* LaPt2Mg2 [P4/mmm]: vdW-DF3-opt2 (remark: without LO-TO splitting) ω_max(Γ) 342 1/cm
* CsRb2Ir3S6 [Cm]: r2SCAN (remark: without LO-TO splitting) ω_max(Γ) 364 1/cm
* Ni2CuGa4 [I4/mmm]: HSE06 (remark: without LO-TO splitting) ω_max(Γ) 264 1/cm
* InGaB2N4 [R3m]: PET-MAD-S 1.6 (machine-learned potential) (remark: without LO-TO splitting) ω_max(Γ) 1200 1/cm
* LaAg4In [Cmmm]: PBEsol (remark: without LO-TO splitting) ω_max(Γ) 206 1/cm
* ScBiO4 [C2/c]: SevenNet-l3i5 (machine-learned potential) (remark: without LO-TO splitting) ω_max(Γ) 614 1/cm
* WAl [Fd-3m]: HSE12 (remark: without LO-TO splitting) ω_max(Γ) 364 1/cm
* TiSSe [Pmn2_1]: r2SCAN+D3(BJ) (remark: without LO-TO splitting) ω_max(Γ) 373 1/cm